Simulation summary

1. adsorption structure of AlCl₃ on bare, non-hydroxylated α-MoO₃(010), coverage 0.77 per nm², intact: ωB97M-V//r2SCAN+rVV10 (remark: not checked against measurements) energy of adsorption from half an isolated Al₂Cl₆ molecule -0.33 eV
2. (0001)-oriented α-Al₂O₃ with its surface hydroxylated to 15.3 bridging OH per nm², B atom (bonded to 3 Br, and to O of the surface) of intact adsorbed BBr3, coverage 0.73 per nm²: r2SCAN+rVV10 (remark: a bond of the surface opens) d_min(B–Br) 2.05 Å, maximum B–Br bond length 2.07 Å, distance from adsorbate B to the bonded surface O atom 1.45 Å, height relative to the topmost heavy atom of the surface before adsorption 2.0 Å
3. α-cristobalite SiO₂(101) with a single-silanol density of 4.9 nm⁻², band of the O-H stretch of hydrogen-bonded OH bonded to Si (the lower in wavenumber of 2 such; one mode per cell) at the reacting site after the step Hf-O-H* + SiCl4 → Hf-O-SiCl3* + HCl (earlier: HfCl4 binds at O-H and loses Cl as HCl, then H2O replaces the grafted group's Cl with OH, releasing HCl (three times)), 1.6 nm² cell: GGA-PBEsol (remark: not checked against measurements; a dipole slope is far from the other methods'; the product may have lower forms) I_IR per cell (E ⊥ surface) 94 km/mol
4. gaseous GeH2(iPr), name: dihydrido(isopropyl)germanium: PBE0-D3(BJ)//ωB97X-D3(BJ) (remark: not checked against measurements) IE_v 7.91 eV, adiabatic ionization potential 7.05 eV, vertical electron affinity (VEA) 0.80 eV, electron affinity (adiabatic) 1.43 eV, anion vertical electron detachment energy (VEDE) 1.90 eV